First-principles data

Q: What does r2SCAN+SOC give for the (111) surface of Ge3U in Pm-3m, cubic (film 7.2 angstroms in thickness)?
A: The density of states N(E) averaged over approximately EF ± 0.2 eV is 1.631 states/eV per atom.